Computed values

- Sr2Bi3 in Immm: r2SCAN meta-GGA (remark: without LO-TO splitting) top optical phonon 125 cm⁻¹
- TiAl8 in I4/mmm: DFT (PBEsol) (remark: without LO-TO splitting) top optical phonon 296 cm⁻¹
- V3Cr2 in I4/mmm: SevenNet-0 (machine-learned potential) (remark: without LO-TO splitting) top optical phonon 258 cm⁻¹
- Ir2NiGe4 in C2/m: MACE-MPA-0 (machine-learned potential) (remark: without LO-TO splitting) top optical phonon 245 cm⁻¹
- CaPtGa in P-6m2: PET-MAD-S 1.6 (machine-learned potential) (remark: without LO-TO splitting) top optical phonon 219 cm⁻¹
- Pt2Cu3 in P42/m: DFT (PBEsol) (remark: without LO-TO splitting) top optical phonon 234 cm⁻¹
- AgP2F12 in P-1: rVV10 (remark: without LO-TO splitting) top optical phonon 850 cm⁻¹
- FeNi6 in I4/mmm: MACE-MPA-0 (machine-learned potential) (remark: without LO-TO splitting) top optical phonon 267 cm⁻¹
- Nb4InC2P in P-6m2: DFT (PBEsol) (remark: without LO-TO splitting) top optical phonon 635 cm⁻¹
- SrMg2InSn in I4mm: PET-MAD-S 1.6 (machine-learned potential) (remark: without LO-TO splitting) top optical phonon 232 cm⁻¹
- KNaRu2O6 in C2/c: MACE-MPA-0 (machine-learned potential) (remark: not the ground state; doubtful: it relaxed to a cell whose proportions differ from the given one's by over 8%; without LO-TO splitting) top optical phonon 798 cm⁻¹
- PdAuAg in C2: DFT (PBEsol) (remark: without LO-TO splitting) top optical phonon 195 cm⁻¹